Measurements on SiO2 (amorphous) find a mean surface energy of 0.259 J/m² (296 K, surface enthalpy, dried precipitated silica gel, heat of solution calorimetry). The (110) surface of stishovite (SiO2) (space group P42/mnm) (5.9 Å film) was studied in LDA (remark: doubtful: it includes the strain energy of another functional's geometry), where its γ_surf equals 1.36 J/m^2.
The (112̄0) surface of rhombohedral germanium telluride (4.2 Å film) was studied in PBEsol (remark: doubtful: it includes the strain energy of another functional's geometry), where its γ_surf equals 0.30 J/m^2.
The (112̄0) surface of trigonal WHfC (space group P3m1) (6.2 Å film) was studied in PET-OMat-S (machine-learned potential), where its γ_surf equals 2.80 J/m^2.
Within PBEsol, the (110) surface of monoclinic CoFe₂Mn₂ (space group C2/m) (11.1 Å film) is found to have a γ_surf of 3.17 J/m^2.
Within optB86b-vdW, the (001) surface of C54 TiSi2 (space group Fddd) (10.6 Å film) (remark: doubtful: it includes the strain energy of another functional's geometry) is found to have a γ_surf of 2.17 J/m^2.
The (001) surface of pyrite-type SnO2 (space group Pa-3) (5.1 Å film) was studied in PBEsol, where its γ_surf equals 1.49 J/m^2.
The (100) surface of RuIr (space group C2/m) (4.4 Å film) was studied in PET-MAD-S 1.6 (machine-learned potential), where its γ_surf equals 2.44 J/m^2.
Within SevenNet-l3i5 (machine-learned potential), the (010) surface of orthorhombic TiZrSi₂ (space group Pmc2₁) (10.4 Å film) is found to have a γ_surf of 2.05 J/m^2.
Within PET-OMat-S (machine-learned potential), the (100) surface of orthorhombic Al₂CuTi (space group Imm2) (8.2 Å film) is found to have a γ_surf of 1.36 J/m^2.
Within PBE, the (112̄0) surface of rhombohedral Ga₂In₃P₂As₃ (space group R3m) (6.3 Å film) is found to have a γ_surf of 0.52 J/m^2.
Within PBE, the (110) surface of Fe2NiSi (space group F-43m) (5.9 Å film) (remark: doubtful: it includes the strain energy of another functional's geometry) is found to have a γ_surf of 2.01 J/m^2.
Within MACE-MPA-0 (machine-learned potential), the (100) surface of tetragonal GaIn₂Sb₃ (space group I4̄m2) (6.9 Å film) is found to have a γ_surf of 0.41 J/m^2.
Within PBE, the (112̄0) surface of rhombohedral AlGaO₃ (space group R3̄) (9.9 Å film) is found to have a γ_surf of 1.56 J/m^2.
In experiments on Pd (fcc, Fm-3m), the mean surface energy is 2.1 J/m². The (001) surface of Pd (palladium) (5.8 Å film) was studied in PBE (remark: doubtful: it includes the strain energy of another functional's geometry), where its γ_surf equals 1.52 J/m^2.
Within PBEsol, the (001) surface of monoclinic Bi₂In₂Ni₃ (space group C2/m) (10.2 Å film) is found to have a γ_surf of 0.70 J/m^2.
Within WC, the (110) surface of BN (space group F-43m) (7.7 Å film) (remark: doubtful: it includes the strain energy of another functional's geometry) is found to have a γ_surf of 3.14 J/m^2.
In the lab, ZrO2 (monoclinic, P21/c) shows a mean surface energy of 1.9 J/m² (surface enthalpy, derived from calorimetric data). The (001) surface of monoclinic zirconia (space group P2₁/c) (7.8 Å film) was studied in PBEsol, where its γ_surf equals 1.46 J/m^2.
In the lab, the (0001) surface of Zn (P63/mmc) shows a surface energy of 0.575 J/m² (hcp, single crystal, (0001) face, cleavage). The (0001) surface of hcp zinc (7.2 Å film) was studied in PBE (remark: doubtful: it includes the strain energy of another functional's geometry), where its γ_surf equals 0.31 J/m^2.
The (112̄0) surface of trigonal Hg₂CdSe₃ (space group P3m1) (8.7 Å film) was studied in PBEsol, where its γ_surf equals 0.23 J/m^2.
Within PBE, the (110) surface of tetragonal SnSiC₂ (space group I4̄2d) (8.4 Å film) is found to have a γ_surf of 2.30 J/m^2.
The (101̄0) surface of hexagonal MoN (molybdenum mononitride) (space group P6₃/mmc) (7.4 Å film) was studied in r²SCAN+D3(BJ)-ATM, where its γ_surf equals 2.56 J/m^2.
Within PBEsol+D3(BJ), the (100) surface of RbAuS (space group Cmcm) (16.5 Å film) is found to have a γ_surf of 0.51 J/m^2.
Within PBEsol, the (001) surface of orthorhombic Mo₂W (space group Fmmm) (6.6 Å film) is found to have a γ_surf of 3.24 J/m^2.
Within LDA, the (010) surface of γ-aluminum hydride (3.7 Å film) (remark: doubtful: it includes the strain energy of another functional's geometry) is found to have a γ_surf of 0.56 J/m^2.